{"compound": "amorphous In-Zn-O with In:Zn = 1:5", "system": "O atom (bonded to 1 In and 3 Zn at 1.94 to 2.24 Å) (the higher in coupling of 2 such), defect-free quenched configuration #5", "method": "DFT (r2SCAN)", "remark": "such values missed their lab check; a learned potential made the glass", "nuclear quadrupole coupling constant C_Q of ¹⁷O [MHz]": -1.69, "electric-field-gradient (EFG) asymmetry η": 0.81}
{"compound": "amorphous Ga-Zn oxide (Ga:Zn = 2:1)", "system": "O atom (bonded to 2 Ga and 1 Zn; 2.87 Å from the defect) at an O vacancy (charge +2; the missing O was bonded to 2 Ga and 1 Zn; nearest metals Zn at 2.4 Å, Ga at 2.5 Å, Ga at 2.8 Å, Ga at 2.9 Å and Zn at 3.3 Å)", "method": "DFT (r2SCAN)", "remark": "such values missed their lab check; a learned potential made the glass", "nuclear quadrupole coupling constant C_Q of ¹⁷O [MHz]": 5.79, "electric-field-gradient (EFG) asymmetry η": 0.51}
{"compound": "amorphous indium gallium zinc oxide with an atomic ratio of In:Ga:Zn = 2:1:2", "system": "O atom (bonded to 3 In and 1 Ga; 3.05 Å from the defect) at an O vacancy holding two H (charge 0; as two H on metals; the missing O was bonded to 3 In and 1 Zn; nearest metals In at 2.0 Å, Zn at 2.1 Å, In at 2.2 Å, In at 2.3 Å and Zn at 3.6 Å)", "method": "DFT (r2SCAN)", "remark": "such values missed their lab check; a learned potential made the glass", "nuclear quadrupole coupling constant C_Q of ¹⁷O [MHz]": -4.01, "electric-field-gradient (EFG) asymmetry η": 0.66}
{"compound": "amorphous Ga-Zn-O with Ga:Zn = 1:2", "system": "O atom (bonded to 2 Ga and 1 Zn; 3.86 Å from the defect) at interstitial H (charge -1; as H on metal; nearest metals Zn at 1.6 Å, Zn at 1.7 Å, Ga at 2.7 Å, Zn at 3.0 Å and Ga at 3.5 Å)", "method": "DFT (r2SCAN)", "remark": "such values missed their lab check; a learned potential made the glass; usually not the lowest form at this charge; includes a lasting rearrangement of the glass", "nuclear quadrupole coupling constant C_Q of ¹⁷O [MHz]": 4.39, "electric-field-gradient (EFG) asymmetry η": 0.79}